First-principles data

Calculations on Zr on Al's site in wurtzite AlN (space group P63mc) (charge -1, spin 1, about C3v symmetry, nucleus: Al with 4 N at 1.85 to 1.92 Å, 3.35 Å from the atom with the most spin, mean of 3 alike) with r2SCAN on HSE06 geometries yield an aluminum-27 nuclear quadrupole coupling eQV_zz/h of -4.55 MHz and a Voronoi spin population of the atom of 0.011 electrons.
With DD-PBE0 on HSE06 geometries, we obtain for Al-site Os (OsAl) in alpha-alumina (charge +1, spin 1, about C1 symmetry, nucleus: Al with 6 O at 1.85 to 1.97 Å, 3.3 Å from the atom with the most spin) (remark: not fully relaxed) an aluminum-27 nuclear quadrupole coupling eQV_zz/h of -1.42 MHz and a Voronoi spin population of the atom of 0.005 electrons.